First-principles data

At the r²SCAN+rVV10 level, initially bare anatase TiO2(101), after adsorbing 0.9 HBr per nm² (1.16 nm² cell) (remark: from a provisional projection) shows an initial-state average ICOHP of the back bonds to O left unbroken, for surface Ti that gains 1 added Br neighbours of -4.78 eV and a bond-averaged ICOHP for intact back bonds from surface Ti with 1 added Br to neighboring O, after modification of -3.98 eV.
At the r²SCAN+rVV10 level, rearranged OH-terminated amorphous SiO2 after adsorption of 2.8 HF/nm² (periodic surface cell, 1.45 nm² in area) (remark: a rebuilt layer, which a real surface needn't reach; from a provisional projection; one patch of a glass that a learned potential made) shows an initial-state average ICOHP of the back bonds to O left unbroken, for surface Si that gains 1 added F neighbours of -8.91 eV and a bond-averaged ICOHP for intact back bonds from surface Si with 1 added F to neighboring O, after modification of -8.98 eV.
At the r²SCAN+rVV10 level, rearranged bare monoclinic HfO2(001) after adsorption of 11.4 HCl/nm² (periodic surface cell, 1.05 nm² in area) (remark: a rebuilt layer, which a real surface needn't reach; from a provisional projection) shows an initial-state average ICOHP of the back bonds to O left unbroken, for surface Hf that gains 1 added Cl neighbours of -5.24 eV and a bond-averaged ICOHP for intact back bonds from surface Hf with 1 added Cl to neighboring O, after modification of -4.79 eV.